First-principles data

compound & case & theory & remark & 0 K thermochemical threshold energy [eV] \\
\hline
dissociative ionization of gaseous Rh(SiH$_3$) by electron impact yielding Rh⁺ + SiH$_3$ + 2 e⁻ & - & r2SCAN-D4//ωB97X-D3(BJ) & not checked against measurements; an atom's spin-orbit lowering may be too small & 10.57 \\
dissociative (e,2e) reaction of gas-phase SiFI2 leading to neutral SiI2 and the F⁺ ion & - & ωB97M-V//ωB97X-D3(BJ) & not checked against measurements & 22.03 \\
gas-phase DEA reaction CFClI$_2$ + e⁻ → CFI$_2$⁻ + Cl & - & CCSD(T)//ωB97X-D3(BJ) & not checked against measurements & 0.58 \\
the gas-phase dissociative ionization e⁻ + LaMe2(OH) → LaMe2 + OH⁺ + 2 e⁻ & - & CCSD(T)//ωB97X-D3(BJ) & not checked against measurements & 18.26 \\
gas-phase electron-impact dissociative ionization MoClI + e⁻ → Cl⁺ + MoI + 2e⁻ & - & B2GP-PLYP-D3(BJ)//ωB97X-D3(BJ) & not checked against measurements & 16.74 \\
polar dissociation of gaseous Si(O)H(OH) under electron impact (positive ion: rearranged Si(O)H⁺, negative ion: OH⁻) & - & PBE0-D3(BJ)//ωB97X-D3(BJ) & not checked against measurements & 10.03 \\
gas-phase dissociative electron attachment e⁻ + WF6(NMe3) → WF5(NMe3)⁻ + F & - & ωB97M-V//ωB97X-D3(BJ) & not checked against measurements & 1.89 \\
gas-phase ion-pair formation e⁻ + i-Si4H10 → Si(SiH3)3⁺ + H⁻ + e⁻ & - & r2SCAN-D4//ωB97X-D3(BJ) & not checked against measurements & 10.11 \\
the gas-phase dissociative ionization e⁻ + InF(NH2)2 → InF(NH2) + NH2⁺ + 2 e⁻ & - & ωB97M-V//ωB97X-D3(BJ) & not checked against measurements & 14.11 \\
gas-phase dissociative electron attachment e⁻ + InCpCl2 → InCl2⁻ + Cp & - & r2SCAN-D4//ωB97X-D3(BJ) & not checked against measurements & -1.15 \\
gas-phase dissociative ionization e⁻ + tBuCHO → (CH3)3CCO + H⁺ + 2 e⁻ & parent molecule: 2,2-dimethylpropanal & r2SCAN-D4//ωB97X-D3(BJ) & - & 17.22 \\
gas-phase dissociative ionization e⁻ + AlCl(OtBu) → AlCl⁺ + OtBu + 2 e⁻ & - & CCSD(T)//ωB97X-D3(BJ) & not checked against measurements & 12.21 \\
gas-phase ion-pair formation e⁻ + SnCl3(OEt) → SnCl2(OEt)⁺ + Cl⁻ + e⁻ & - & ωB97M-V//ωB97X-D3(BJ) & not checked against measurements & 8.22 \\
gas-phase DEA reaction SeHF + e⁻ → SeH⁻ + F & - & r2SCAN-D4//ωB97X-D3(BJ) & not checked against measurements & 1.14 \\
dipolar dissociation (DD) channel e⁻ + PbCl$_4$ → Cl⁻ + [PbCl$_3$]⁺ + e⁻ (gas phase) & - & r2SCAN-D4//ωB97X-D3(BJ) & not checked against measurements & 8.25 \\
gas-phase dissociative electron attachment e⁻ + Y(OMe) → Y + OCH3⁻ & - & r2SCAN-D4//ωB97X-D3(BJ) & not checked against measurements; an atom's spin-orbit lowering may be too small & 3.36 \\
ionizing electron–W(CO)$_4$(PH$_3$) collision producing W(CO)$_3$(PH$_3$) + CO⁺ + 2e in the gas phase & - & r2SCAN-D4//ωB97X-D3(BJ) & not checked against measurements & 15.98 \\
the gas-phase dissociative ionization e⁻ + LaCl3(C2H4) → LaCl2(C2H4)⁺ + Cl + 2 e⁻ & - & CCSD(T)//ωB97X-D3(BJ) & not checked against measurements & 10.90 \\
dissociative attachment process e + SiHClBr → Br⁻ + SiHCl in the gas phase & - & ωB97M-V//ωB97X-D3(BJ) & not checked against measurements & -0.76 \\
gas-phase reaction e + YF → F⁺ + Y + 2e & - & CCSD(T)//ωB97X-D3(BJ) & not checked against measurements; an atom's spin-orbit lowering may be too small & 24.33 \\
gas-phase DEA reaction Ta(SiH$_3$)Cl$_4$ + e⁻ → Ta(SiH$_3$)Cl$_3$⁻ + Cl & - & r2SCAN-D4//ωB97X-D3(BJ) & not checked against measurements & 1.99 \\
the gas-phase ion-pair formation e⁻ + ScCl → Sc⁺ + Cl⁻ + e⁻ & - & CCSD(T)//ωB97X-D3(BJ) & not checked against measurements; a ground state's spin is unsure & 7.57 \\
dipolar dissociation (DD) channel e⁻ + CHF$_2$CF$_2$CH$_2$F → H⁻ + [CHF$_2$CF$_2$CHF]⁺ + e⁻ (gas phase) & parent molecule: 1,1,2,2,3-pentafluoropropane & ωB97M-V//ωB97X-D3(BJ) & not checked against measurements & 12.61 \\
gas-phase ion-pair formation e⁻ + MoMeCl4 → MoMeCl3⁺ + Cl⁻ + e⁻ & - & CCSD(T)//ωB97X-D3(BJ) & not checked against measurements; some of this molecule's thresholds have a large triples correction & 7.05 \\
gas-phase ion-pair formation e⁻ + InMe2(NiPr2) → InMe2⁻ + NiPr2⁺ (rearranged) + e⁻ & - & r2SCAN-D4//ωB97X-D3(BJ) & not checked against measurements & 6.47 \\
the gas-phase dissociative ionization e⁻ + AlH3(OMe2) → AlH2(OMe2)⁺ + H + 2 e⁻ & - & CCSD(T)//ωB97X-D3(BJ) & not checked against measurements & 8.95 \\
gas-phase electron-impact dissociative ionization e + Fe(CO)(NO) → Fe(NO)⁺ + CO + 2e & - & CCSD(T)//ωB97X-D3(BJ) & not checked against measurements; some of this molecule's thresholds have a large triples correction & 8.59 \\
gas-phase electron-impact dissociative ionization ZrF$_2$Cl$_2$ + e⁻ → Cl⁺ + ZrF$_2$Cl + 2e⁻ & - & CCSD(T)//ωB97X-D3(BJ) & not checked against measurements & 17.90 \\
gas-phase electron-impact dissociative ionization e + InH$_2$(NiPr$_2$) → InH(NiPr$_2$)⁺ + H + 2e & - & B2GP-PLYP-D3(BJ)//ωB97X-D3(BJ) & not checked against measurements & 8.74 \\
gas-phase DEA reaction IrH$_2$F + e⁻ → IrHF⁻ + H & - & r2SCAN-D4//ωB97X-D3(BJ) & not checked against measurements & 0.63 \\
process e⁻ + TiCl$_3$(OH) → TiCl$_3$ + OH⁻ (dissociative attachment, gas phase) & - & r2SCAN-D4//ωB97X-D3(BJ) & not checked against measurements & 2.96 \\
gas-phase electron-impact dissociative ionization ScF$_3$ + e⁻ → F⁺ + ScF$_2$ + 2e⁻ & - & PBE0-D3(BJ)//ωB97X-D3(BJ) & not checked against measurements & 24.07 \\